Calculations on one rhenium adatom on free-standing graphene bearing a Stone-Wales defect with RPBE on r2SCAN+rVV10 geometries (remark: the same calculation in r2SCAN+rVV10 missed its lab check) yield an energy of the most strongly bound site measured from the adatom state on the pristine sheet of -2.67 eV and an energy of the penetration transition state referenced to the adatom on the pristine sheet of 0.54 eV. With HSE06, we obtain for the point defect Os_i in diamond cubic silicon (total spin moment of 1 μB in the +1 charge state and 2 μB in the 0 charge state) (remark: from an extrapolated curve; such barriers missed their lab check, and real ones can be far lower) a classical hole capture barrier at charge 0 from the configuration coordinate diagram of 1.26 eV. Calculations on randomly placed B atoms on Si sites in NiSi2 (Fm-3m) (2.9 per 100 lattice sites, or 4% of the Si sites, atoms at rest, averaged over directions) with r2SCAN + Kubo-Greenwood on PBEsol geometries (remark: not checked against measurements; the extrapolation to zero broadening is over 20% unsure; may be somewhat high, as the method gives the perfect crystal a resistivity too) yield a residual (zero-temperature) resistivity of 4.4 μΩ·cm and a residual resistivity per unit defect concentration of 1.5 μΩ cm per % of sites. With r2SCAN on r2SCAN+rVV10 geometries, we obtain for a C atom (bonded to 2 H and 2 C; 1.7 Å above the adsorbate-free surface's top heavy atom) of intact adsorbed 3-hexyne on Mo(110), with half a layer of O in threefold hollows (2×1) (coverage 0.89 per nm²) (remark: a bond of the surface opens) a Bader charge on C in the ground state of 0.07 e, a Bader charge of C with the core hole (hole charge included) of -1.07 e and a gain in QTAIM electron population of the adsorbate due to the core hole (exaggerates the charge transfer) of 0.56. Calculations on BaNi2Ge2 (I4/mmm, #139) (structure optimized with r2SCAN) with HSE06 yield a v_F (Fermi-surface average) of 7.48 ×10⁵ m/s. With rev-vdW-DF2, we obtain for the conversion of adsorbed CCHCHCHO and adsorbed oxygen into adsorbed CCHCHCO and adsorbed OH on Ru(10-11) a d_TS(C-H), breaking bond of 1.46 Å, a H···O distance in the TS geometry (bond making) of 1.31 Å, an absolute value of the transition-state imaginary frequency, frozen slab of 1621 cm^-1, a net QTAIM charge on the adsorbate in the transition state of -1.83 e and a ZPE correction to the forward barrier of -0.16 eV. Calculations on one HCl molecule in a-C:H with 36 at.% H (modeled as C96H54) (at one cell's bottleneck, in a ring of 17 C atoms, centred 1.51 Å from the nearest atom of the undisturbed glass, closest contact H to C 1.92 Å, at the transition state) with r2SCAN+rVV10 (remark: the glass is a bond-switching model; for the intact gas, which may also react with the glass) yield a total Bader charge of the molecule of -0.05 e, a guest molecule bond length of 1.312 Å, a maximum displacement d_max of any glass atom of 0.75 Å and a glass strain energy of 1.21 eV. With HSE06 + Boltzmann transport with a constant mean free path, we obtain for Ti3AlN (Pm-3m) (r2SCAN structure) (remark: the same calculation in r2SCAN missed its lab check; the lattice has imaginary phonons at 295 K in one or more functionals) a Hall carrier density at 295 K from the absolute value of the average Hall coefficient of 6.20 ×10²² cm⁻³ and a Hall mobility per nanometre of carrier mean free path (T = 295 K) of 0.473 cm²/(V s).